- wurtzite AlN co-doped with Mg on 4.17% of cation sites and O on 4.17% of anion sites, stress-free, single Al₄₆Mg₂N₄₆O₂ special quasirandom structure, collective polarization reversal through the hexagonal-BN-like intermediate: DFT-PBEsol (remark: the same calculation in r2SCAN+rVV10 missed its lab check; real films switch at far lower fields) intrinsic coercive field from the path's steepest slope (forward) 25.2 MV/cm, intrinsic coercive field from the path's steepest slope (backward) 25.3 MV/cm
- dual cation-doped m-ZrO₂ (P21/c) with Y on 6.25% and Ce on 3.12% of cation sites and charge-compensating vacancies on 1.56% of O sites, cell and ions relaxed to zero stress, single Zr₂₉Y₂CeO₆₃ SQS cell: r2SCAN+rVV10 effective coordination number of Y 6.7, mean bond length of Y 2.268 Å, effective coordination number of Zr 6.6, mean bond length of Zr 2.141 Å, effective coordination number of Ce 5.9, mean bond length of Ce 2.245 Å
- bilayer of α-In2Se3-type In2S3 (fourfold side up) on α-In2Se3-type In2S3 (fourfold side down) in AbBcA AcBbA stacking, stacking order: bottom → top, anions: uppercase: DFT (LDA) (remark: not checked against measurements; a layer's own planes slip at some shifts, so it may keep its form only by symmetry) energy relative to AbBcA BaCcB stacking 85.74 meV per unit cell, interlayer spacing between the facing atomic planes 3.641 Å
- AlN (P6₃mc), WZ, [0001] compression, other σij = 0: DFT (r2SCAN) transverse strain (along [2-1-10], at 0.8% compressive strain) 0.2 %, transverse strain (along [2-1-10], at 2% compressive strain) 0.4 %, transverse strain (along [2-1-10], at 4% compressive strain) 0.9 %, transverse strain (along [2-1-10], at 6% compressive strain) 1.5 %, transverse strain (along [2-1-10], at 8% compressive strain) 2.1 %, transverse strain (along [2-1-10], at 8.6% compressive strain) 2.4 %